Task: estimate the HSE06 result for TaSbSe4 in C2/m.
Answer: calculated band-gap energy (incl. SOC) 0.00 eV

Task: estimate the r2SCAN result for Au7Pd2 in P-31m.
Answer: calculated band-gap energy (incl. SOC) 0.00 eV

Task: estimate the r2SCAN result for κ-W4Hf9S.
Answer: calculated band-gap energy (incl. SOC) 0.00 eV

Task: estimate the HSE06 result for Ge2Sb2Se5 in P-3m1.
Answer: calculated band-gap energy (incl. SOC) 0.00 eV